First-principles data

r²SCAN gives HfCuSiP [P4/nmm] a DOS near E<sub>F</sub> (about ±0.2 eV) of 0.155 states/eV per atom.
WC gives ZrPdSi [P-62m] a DOS near E<sub>F</sub> (about ±0.2 eV) of 0.431 states/eV per atom.
GGA-PBEsol gives NdCuIn<sub>3</sub> [I4mm] a DOS near E<sub>F</sub> (about ±0.2 eV) of 1.521 states/eV per atom, a spin polarization P close to the Fermi level of 75.96 % and a maximum local spin moment of 3.163 μB.
r²SCAN predicts that CoAl<sub>5</sub> [P-3m1] has a DOS near E<sub>F</sub> (about ±0.2 eV) of 0.406 states/eV per atom, a spin polarization P close to the Fermi level of -23.74 % and a maximum local spin moment of 0.994 μB.
r²SCAN predicts that Rh<sub>3</sub>NiGa<sub>2</sub> [P-3m1] (uniaxial strain ε = -1% along [1-100]) has a DOS near E<sub>F</sub> (about ±0.2 eV) of 0.512 states/eV per atom, a spin polarization P close to the Fermi level of -63.50 %, a maximum local spin moment of 1.010 μB, an E<sub>strain</sub> of 1.181 meV atom⁻¹ and a uniaxial stress σ (positive in tension) of -2.531 GPa.
WC predicts that NiCo<sub>6</sub>Al [P4/mmm] has a DOS near E<sub>F</sub> (about ±0.2 eV) of 1.410 states/eV per atom, a spin polarization P close to the Fermi level of -69.87 % and a maximum local spin moment of 1.736 μB.
N12 predicts that CsRb<sub>3</sub>Cu<sub>2</sub>Sn<sub>2</sub> [Pm] (biaxially strained by +1% in the (010) plane, cell otherwise fixed) has a DOS near E<sub>F</sub> (about ±0.2 eV) of 0.720 states/eV per atom.
mBEEF predicts that WTlOCl<sub>4</sub> [C2/m] (remark: doubtful: a missing or small moment may come from starting with too little spin, or none) has a DOS near E<sub>F</sub> (about ±0.2 eV) of 0.851 states/eV per atom.
M06-SX predicts that MgCoIrSn [F-43m] has a DOS near E<sub>F</sub> (about ±0.2 eV) of 0.311 states/eV per atom, a spin polarization P close to the Fermi level of 3.67 % and a maximum local spin moment of 1.805 μB.
GGA-PBEsol predicts that Ag<sub>8</sub>Li [P-3m1] (-2.25% strain along [0001], no Poisson relaxation) has a DOS near E<sub>F</sub> (about ±0.2 eV) of 0.268 states/eV per atom, an E<sub>strain</sub> of 4.597 meV atom⁻¹ and a uniaxial stress σ (positive in tension) of -3.911 GPa.
WC gives HfFe<sub>4</sub>Pt [F-43m] (parallel spins) a DOS near E<sub>F</sub> (about ±0.2 eV) of 0.838 states/eV per atom, a spin polarization P close to the Fermi level of -27.92 % and a maximum local spin moment of 2.041 μB.
HSE predicts that A15 Nb<sub>3</sub>Si (-0.75% isotropic strain within the (001) plane) has a DOS near E<sub>F</sub> (about ±0.2 eV) of 0.820 states/eV per atom.
v2-sregTM predicts that LaGaAsBi [C2221] (at 2 GPa) has a DOS near E<sub>F</sub> (about ±0.2 eV) of 0.077 states/eV per atom.
r²SCAN-L gives Cr<sub>5</sub>Ga<sub>2</sub>C<sub>3</sub> [R-3m] (12 GPa) a DOS near E<sub>F</sub> (about ±0.2 eV) of 0.924 states/eV per atom.
r²SCAN predicts that HfFeCoIn [F-43m] (same cell size and shape as TiFeCoIn) (remark: doubtful) has a DOS near E<sub>F</sub> (about ±0.2 eV) of 0.157 states/eV per atom, an avg. Fermi velocity v<sub>F</sub> of 2.454 10⁵ m/s and a maximum local spin moment of 0.535 μB.
LDA predicts that Mo<sub>2</sub>NbSe<sub>2</sub>Te<sub>4</sub> [P3m1] has a DOS near E<sub>F</sub> (about ±0.2 eV) of 0.495 states/eV per atom.
r²SCAN gives Fe<sub>3</sub>Mn<sub>2</sub>Ni [C2/m] (9 GPa) (remark: doubtful) a DOS near E<sub>F</sub> (about ±0.2 eV) of 0.931 states/eV per atom, a spin polarization P close to the Fermi level of -3.83 % and a maximum local spin moment of 2.390 μB.
GGA-PBEsol predicts that SbP [C2/m] (0.5 GPa) has a DOS near E<sub>F</sub> (about ±0.2 eV) of 0.235 states/eV per atom and an avg. Fermi velocity v<sub>F</sub> of 9.489 10⁵ m/s.
r²SCAN gives ZrNbSiGe [Pmmm] a DOS near E<sub>F</sub> (about ±0.2 eV) of 0.539 states/eV per atom and an avg. Fermi velocity v<sub>F</sub> of 5.601 10⁵ m/s.
vdW-DF2 gives ZrCoGa<sub>2</sub> [Cmcm] a DOS near E<sub>F</sub> (about ±0.2 eV) of 0.597 states/eV per atom.
r²SCAN+D3(BJ) predicts that NbSSe [P3m1] has a DOS near E<sub>F</sub> (about ±0.2 eV) of 0.916 states/eV per atom.
LDA gives CoCu<sub>3</sub> [P4/nmm] a DOS near E<sub>F</sub> (about ±0.2 eV) of 0.609 states/eV per atom, a spin polarization P close to the Fermi level of -38.85 %, a G<sub>Hill</sub> of 76.27 GPa, a modulus of elasticity (Hill average) of 203.1 GPa, a C11 of 332.9 GPa and a C12 of 90.25 GPa.
r²SCAN+rVV10 gives Ti3NbFe2 [P4/mmm] a DOS near E<sub>F</sub> (about ±0.2 eV) of 0.524 states/eV per atom.
HSEsol+SOC gives Nb4Ta3Mo2 [P-3m1] (at 2 GPa) (remark: doubtful) a DOS near E<sub>F</sub> (about ±0.2 eV) of 0.828 states/eV per atom.
r²SCAN gives Y<sub>3</sub>SiC [Pm-3m] a DOS near E<sub>F</sub> (about ±0.2 eV) of 0.419 states/eV per atom.
rev-vdW-DF2 gives Sn<sub>2</sub>PtSe<sub>6</sub> [C2/m] (-1% isotropic strain within the (001) plane) a DOS near E<sub>F</sub> (about ±0.2 eV) of 0.044 states/eV per atom, an E<sub>strain</sub> of 1.144 meV atom⁻¹ and a mean biaxial stress (tension positive) of -0.731 GPa.
LDA gives FeCo5Al4 [P4/mmm] a DOS near E<sub>F</sub> (about ±0.2 eV) of 0.499 states/eV per atom, a spin polarization P close to the Fermi level of 1.11 %, a maximum local spin moment of 2.677 μB, an E<sub>MCA</sub> (positive: easy axis, negative: easy plane) of 0.015 meV atom⁻¹, a MCA energy density (+ easy axis, − easy plane) of 0.211 MJ/m³ and an element-resolved orbital moment for the most magnetic element of 0.071 μB.
r²SCAN gives Fe<sub>5</sub>Co<sub>2</sub>Pd [I-4m2] (+1% isotropic strain within the (001) plane) a DOS near E<sub>F</sub> (about ±0.2 eV) of 0.697 states/eV per atom, a spin polarization P close to the Fermi level of -65.10 % and a maximum local spin moment of 2.930 μB.
rSCAN gives MnFe [P-3m1] a DOS near E<sub>F</sub> (about ±0.2 eV) of 1.028 states/eV per atom.
MS0 gives V2Cr3Ru [R-3m] a DOS near E<sub>F</sub> (about ±0.2 eV) of 0.994 states/eV per atom, a spin polarization P close to the Fermi level of 19.20 % and a maximum local spin moment of 0.878 μB.
r²SCAN gives LaAgPb2Al [I-4m2] a DOS near E<sub>F</sub> (about ±0.2 eV) of 0.362 states/eV per atom.
r²SCAN predicts that TaV<sub>7</sub> [I4/mmm] (8 GPa) has a DOS near E<sub>F</sub> (about ±0.2 eV) of 1.604 states/eV per atom.